Computed values

compound  symmetry  method  magnetic anisotropy constant [MJ/m³]  magnetic anisotropy energy [meV per magnetic atom]  magnetic anisotropy field [T]  magnetic hardness parameter  bound on the energy product [kJ/m³]  spin magnetisation [T]
MgFe3Rh4  R-3m  r2SCAN with spin–orbit coupling  0.40  0.090  0.68  0.48  424  1.46